DFT-r2SCAN gives an O atom (bonded to 1 Ga and 2 Zn at 1.83 to 2.01 Å) in amorphous Ga-Zn-O with Ga:Zn = 1:2 (no defects, quench #6) (remark: such values missed their lab check; a learned potential made the glass) an electric quadrupole coupling constant C_Q of the O-17 nucleus of 3.95 MHz and a quadrupolar asymmetry parameter ηQ of 0.69.
r2SCAN+rVV10 gives Mg_6 cluster on the clean TiN(100) surface (lowest-energy 3D or upright configuration) a shortest Mg-Mg distance in the cluster of 2.96 Å, a shortest distance to a surface N atom of 2.14 Å, a net spin magnetization of the cluster by Hirshfeld partitioning of 0.3 μB and an adhesion energy relative to the free cluster frozen in its supported geometry (positive = bound) of 6.08 eV.
r2SCAN+rVV10 gives the reaction O-H* + AlCl3 → O-AlCl2* + HCl (first ligand exchange) on hydroxylated bixbyite In2O3(111), with 3.4 bridging OH per nm² (1.78 nm² cell) (remark: the saddle may be that of another motion) a change in activation energy on including ZPE, with the adsorbed state as the initial state of -0.08 eV and a ΔE_ZPE of the TS with respect to the separated reactants of -0.04 eV.
HSE06 on r2SCAN geometries predicts that an O atom (neighbours Ga at 2.04 Å (which has 5 O), Zn at 2.06 Å (4 O), In at 2.11 Å (4 O), In at 2.26 Å (6 O); 2.77 Å from the defect) at an O vacancy (charge +2; the missing O was bonded to 1 In, 1 Ga and 1 Zn; nearest metals In at 2.3 Å, Zn at 2.7 Å, Zn at 2.7 Å, Ga at 3.2 Å and Ga at 3.4 Å) in amorphous mixed oxide of indium, gallium and zinc in the atomic proportions 4:2:3 (remark: such values missed their lab check; a learned potential made the glass; includes a lasting rearrangement of the glass) has an electric quadrupole coupling constant C_Q of the O-17 nucleus of -3.63 MHz and a quadrupolar asymmetry parameter ηQ of 0.12.